Hf2LiN3 (space group #164); r²SCAN; electron effective mass: 0.64 mₑ
SnAg2Sb (space group #225); HSE; density of states N(E) averaged over approximately E_F ± 0.2 eV: 0.292 states/eV per atom; mean carrier speed at the Fermi energy: 12.56 10⁵ m/s
Sc3La2P4As (space group #44); MS0; atomic volume: 23.0 Å^3/atom
ZnN6 (space group #5); GGA-PBEsol; average electronic part of the relative permittivity: 3.070; n_avg (long-wavelength limit, mean over directions): 1.752
V2PbO6 (space group #12); HSEsol; atomic volume: 15.5 Å^3/atom
HfNa2BaSe3S (space group #8); GGA-PBEsol; ε(0): 13.1
ordered K1.5Rb0.5AgBi (space group #6); BLYP; atomic volume: 39.3 Å^3/atom
SbSF (space group Pnma); PET-MAD-S 1.6+D3(BJ) (machine-learned potential); formation energy from the elements: -1.29 eV atom⁻¹
GaCuSe2 (space group #156); PET-OMat-S (machine-learned potential); formation energy from the elements: -0.41 eV atom⁻¹ [experiment: GaCuSe2 (I-42d): formation enthalpy = -316.6 kJ/mol]
CsCl-type AlRh, -3% biaxial (110) strain at constant perpendicular cell length; HSE03; minimum optical phonon frequency ω_min at the Γ point (imaginary modes negative): 299.3 1/cm
Ni5Fe (space group #123); GGA-PBEsol; transverse wave speed c_T in a polycrystalline solid: 3.393 km/s; Θ_D (elastic): 514.8 K
CrTiNa2Se4 (space group #10); optB88-vdW; net magnetic moment μ: 0.50 μB/atom